First-principles data

Zn5/H-Si(111), with one H on every top Si atom, most stable 3D or vertical isomer by r²SCAN+rVV10 => minimum Zn–Zn distance within the cluster 2.55 Å, d_min to surface H 2.42 Å, cluster net charge from Bader analysis 0.11 e, Hirshfeld-partitioned net spin moment on the supported cluster 0.0 Bohr magnetons, metal–support adhesion energy of the whole cluster, with the free cluster held in its adsorbed shape (positive if bound) 0.46 eV